| Compound | Symmetry | System | Theory | Remark | Result |
|---|---|---|---|---|---|
| PdSi | Pnma, No. 62 | silicon interstitial, one host Pd atom pushed out of its lattice position | RPBE + defect scattering theory | not checked against measurements; less reliable, as a host atom has left its site | Tr(Δρ0)/(3c) (c → 0) 38.9 μΩ cm per at.% |
| amorphous-phase Ga2O3 | - | O atom (bonded to 3 Ga; 3.97 Å from the defect) at interstitial H (charge -1; as H on metal; nearest metals Ga at 1.6 Å, Ga at 2.1 Å, Ga at 2.8 Å, Ga at 2.8 Å and Ga at 3.5 Å) | DFT (r2SCAN) | such values missed their lab check; a learned potential made the glass; usually not the lowest form at this charge | ¹⁷O C_Q 6.61 MHz; quadrupole asymmetry parameter η 0.20 |
| loss of Br⁻ from SnH2Br on gas-phase electron attachment to leave neutral SnH2 | - | - | PBE0-D3(BJ)//ωB97X-D3(BJ) | not checked against measurements | thermodynamic energy threshold E_thr at 0 K -0.83 eV |
| amorphous InGaZnO4 | - | O atom (bonded to 3 In; 2.92 Å from the defect) at interstitial H (charge +1; as a hydroxyl; nearest metals Ga at 2.5 Å, In at 2.7 Å, In at 2.8 Å, Ga at 3.1 Å and In at 3.1 Å) | DFT (r2SCAN) | not checked against measurements; a learned potential made the glass; without the cell's charged background, about 0.2 eV higher per unit of positive charge; with the core hole its sign may differ | initial-state O 1s core-level binding energy shift relative to the O average in the defect-free film -0.27 eV; O 1s BE shift (initial state only, same atom, defective minus pristine) 0.11 eV |
| gas-phase ion-pair formation e⁻ + Te(SMe)2 → Te(SMe)⁺ + SMe⁻ + e⁻ | - | - | r2SCAN-D4//ωB97X-D3(BJ) | not checked against measurements; a ground state's spin is unsure | thermodynamic energy threshold E_thr at 0 K 8.45 eV |
| Al(CH3)2_ads + MoO2F2_ads → Al(CH3)2F_ads + MoO2F_ads over Mo(110) | - | - | rev-vdW-DF2 | this method missed its lab check; only an estimate, as no saddle converged | E_act vs. separately adsorbed reactants 0.38 eV |
| the gas-phase dissociative electron attachment e⁻ + MoCp2Me2 → MoCp2Me + CH3⁻ | - | - | PBE0-D3(BJ)//ωB97X-D3(BJ) | not checked against measurements | thermodynamic energy threshold E_thr at 0 K 1.86 eV |
| HfO2:(Sc,Ta) in the polar Pca2₁ phase, on 12.5% and 12.5% of cation sites respectively | - | zero stress, one Hf24Sc4Ta4O64 SQS supercell, coherent switching, oxygen moving across the cation planes, Pbcm pathway | DFT (LDA) | not checked against measurements | ferroelectric switching barrier 153.9 meV per formula unit; energy difference between the reversed and initial states at fixed dopant positions 0.6 meV per formula unit; spontaneous polarization Ps (half the switched charge along c) 67.6 μC/cm² |